Computed values

r2SCAN+rVV10 predicts that CeRb2Cl6 (Fm-3m) has a magnetic moment per atom of 0.00 μB/atom.

r2SCAN predicts that Zr2SbP (P63/mmc) has a solar absorptivity of a planar surface of 48 %, a localized surface plasmon resonance quality factor −ε1/ε2 at 633 nm of 0.00, a R(633 nm) of 45 %, a T_vis (daylight, 10 nm thick film) of 28 %, a polarization-dependent reflectance difference (633 nm) of 11 points and a mean imaginary relative permittivity ε″ due to interband transitions in the 800–2500 nm range of 34.3.

HSE06 gives LiBrO3·H2O (P1) a theoretical Eg^dir of 5.50 eV.

HSE06 gives GeTe (Pnma) a theoretical electronic band gap of 0.56 eV. In the lab, GeTe (amorphous) shows an optical gap of 0.7 eV (amorphous).

r2SCAN gives LaTlSe4 (P4/n) (temperature: 300) a Γ_4ph/Γ_total of heat-carrying phonons at 300 K (r2SCAN, BTE) of 16 % and a MFP below which phonons contribute 50% of κ_lat at 300 K (r²SCAN, BTE) of 6.1 nm.

Boltzmann equation in PET-MAD, on a structure that the potential relaxed and DFT didn't predicts that Sn3Ba2O8 (C2/m) (temperature: 300) has a κC/(κP + κC) at 300 K (phonon BTE, ML potential) of 4 %, a fractional four-phonon scattering rate Γ4/Γ_tot of heat-carrying phonons at 300 K from the Boltzmann transport equation (BTE) using an ML interatomic potential of 3 % and a phonon mean free path at which the normalized cumulative κL reaches 0.5 (BTE with an MLFF, T = 300 K) of 54.6 nm.

r2SCAN gives Ga6Ni5 (P-3m1) a magnetic moment per atom of 0.00 μB/atom.

r2SCAN, from the Fermi surface predicts that PtPdTe3 (R-3m) has an average Drude plasma frequency of 4.10 eV.